First-principles data

r2SCAN with independent particles and r2SCAN's gap, at long wavelengths gives SrMgSi [Pnma, #62] a long-wave birefringence by independent particles of 0.345 and a long-wave refractive index by independent particles of 4.07. r2SCAN with independent particles and HSE06's gap, at long wavelengths gives AgNbMoO₆ [P-1, #2] a long-wave birefringence by independent particles of 0.300 and a long-wave refractive index by independent particles of 2.27. r2SCAN with independent particles and G0W0's gap, at long wavelengths predicts that Ca₃SnH₂ [Cmcm, #63] has a long-wave birefringence by independent particles of 0.210 and a long-wave refractive index by independent particles of 3.20. r2SCAN+rVV10 with independent particles and HSE06's gap, at long wavelengths gives Sr2AgPBr2 [R-3m] a long-wave birefringence by independent particles of 0.318 and a long-wave refractive index by independent particles of 2.39.